Simulation summary

crystal  case  functional  remark  energy of the activated complex relative to the reactant in the gas phase [eV]
the reaction Ru(acac)2(CO)2* → Ru(acac)(CO)2* + acac* on Ru(0001) precovered with 1.3 acac per nm²  1.59 nm² cell, acac: acetylacetonate  RPBE//rev-vdW-DF2  the barrier may be too high, as the path starts above the reactants' lowest state; any barrier to entering the layer is left out; the saddle is mainly another motion than the bond's breaking  1.64